Calculations on cubic Cs2NaAlF6 (Fm-3m) (-1% biaxial strain in the (001) plane) with DD-r2SCANH yield a calculated band gap of 12.47 eV.
Calculations on MgSc₂Cu (P4/mmm, #123) with HSE06 hybrid DFT yield a calculated band gap of 0.00 eV.